At the DFT-r2SCAN level, a dilute Cd solute in monoclinic Ti8C2N (C2/m) shows a dissolution energy of cadmium of 2.00 eV, a Cd solution enthalpy at saturation of 2.34 eV and a V(cell with one Cd solute) − V(pristine cell) of 2.7 Å^3.

At the DFT-r2SCAN level, a dilute Cd solute in cubic TaRu3 (Pm-3m) shows a dissolution energy of cadmium of 0.72 eV, a Cd solution enthalpy at saturation of 0.81 eV and a V(cell with one Cd solute) − V(pristine cell) of 4.6 Å^3.

At the DFT-r2SCAN level, a dilute Cd solute in tetragonal Zr3Ru4Ga (P4/mmm) shows a dissolution energy of cadmium of 0.21 eV, a Cd solution enthalpy at saturation of 0.21 eV and a V(cell with one Cd solute) − V(pristine cell) of -4.1 Å^3.

According to DFT-r2SCAN, a dilute Cd solute in cubic Co25Ni4 (I-43m) has a dissolution energy of cadmium of 0.41 eV, a Cd solution enthalpy at saturation of 0.41 eV and a V(cell with one Cd solute) − V(pristine cell) of 7.0 Å^3.

At the DFT-r2SCAN level, a dilute Cd solute in orthorhombic TaVB3 (Cmcm) shows a dissolution energy of cadmium of 3.21 eV, a Cd solution enthalpy at saturation of 3.21 eV and a V(cell with one Cd solute) − V(pristine cell) of 6.6 Å^3.

At the DFT-r2SCAN level, a dilute Cd solute in tetragonal MnCoGe4 (I4/m) shows a dissolution energy of cadmium of 0.22 eV, a Cd solution enthalpy at saturation of 0.22 eV and a V(cell with one Cd solute) − V(pristine cell) of 6.2 Å^3.